Simulation summary

Crystal & Case & Theory & Remark & E(triplet) − E(singlet) [eV] \\
\hline
a free-standing (110) film of 9 cation layers cut from rock salt (Fm-3m) GaN & bare & r2SCAN+rVV10 & not checked against measurements; unsure, as the film's gap is nearly or fully closed in r2SCAN+rVV10; only metastable; rough & 1.4 \\